Simulation summary

compound  space group  case  method  remark  result
rock salt Al0.67Sc0.33N with Gd on 4.17% of the cation sites  -  stress-free, one quasi-random Al30Sc16Gd2N48 cell  HSE06 on r²SCAN+rVV10 geometries  the same calculation in r2SCAN+rVV10 missed its lab check  energy relative to the wurtzite phase 165.0 meV per formula unit
hydroxylated α-Al2O3(0001), with 15.3 bridging OH per nm²  -  band of the bend of OH bonded to two Al (the highest in wavenumber of 3 such; 8 modes per cell) at the reacting site before the step O-H* + MoOCl4 → O-MoOCl3* + HCl, 1.4 nm² cell  r²SCAN+rVV10  not checked against measurements; less sure, as it couples to atoms that were held  infrared intensity per cell for polarization perpendicular to the surface 58 km/mol
[In(C₃H₄N₂)(H₂O)₅]³⁺(aq)  -  octahedral, singlet, ligand bound by 1 ring N, protonated at ring N; ligand, in any protonation state: imidazole  ωB97M-V/SMD//B3LYP-D4 with no outer waters  -  In partial atomic charge (IAO) 1.70 e; intrinsic atomic orbital charge on the imidazole ligand 0.33 e; IAO charge per coordinated H2O (avg.) 0.19 e; maximum hydrogen IAO charge 0.447 e
HfN  Fm-3m  randomly placed H atoms on N sites, 12.0 per 100 lattice sites, or 24% of the N sites, atoms at rest, averaged over directions  LDA + Kubo-Greenwood on PBEsol geometries  not checked against measurements  electrical resistivity in the T → 0 limit 150 uOhm cm; specific residual resistivity of the defects ρ0/c 12 μΩ cm per % of sites
polar orthorhombic (Pca21) ZrO2 with Ce on 6.25% of the cation sites  -  (111) film at -3% biaxial strain, one quasi-random Zr30Ce2O64 cell  r²SCAN+rVV10  -  ECN of Ce 6.8; average bond length of Ce 2.249 Å; ECN of Zr 6.7; average bond length of Zr 2.126 Å; ECN of O 3.4; average bond length of O 2.131 Å
aqueous reaction H3PO4 + H8O6Si4 (SMILES O[Si]1(O)O[SiH2]O[SiH2]O[SiH2]O1) → Si(OH)2(OP(O)(OH)2)(OSiH2OSiH2OSiH2OH)  -  undissociated molecules at 1 mol/L in pure water, no explicit solvent  LC-ωPBE-D3(BJ)/SMD//B3LYP-D4  checked against only a few measurements  ΔG at 25 °C 21.2 kJ/mol
2H-tungsten(IV) selenide  -  Ba_W  DD-RSH-CAM  not converged with the cell's size  acceptor ionization energy (0/-1) 0.43 eV; E_CBM - E(0/-1) 1.07 eV
Cl–Hf pair (neutral atoms, isolated)  -  lowest electronic state found, relative to the separate atoms  scalar-relativistic CCSD(T)  not checked against measurements  energy relative to the separated atoms at R = 0.45 Å 2334.5 eV; energy relative to the separated atoms at R = 0.5 Å 1668.1 eV; energy relative to the separated atoms at R = 0.6 Å 906.6 eV; energy relative to the separated atoms at R = 0.7 Å 534.3 eV; energy relative to the separated atoms at R = 0.8 Å 328.9 eV; energy relative to the separated atoms at R = 0.9 Å 205.2 eV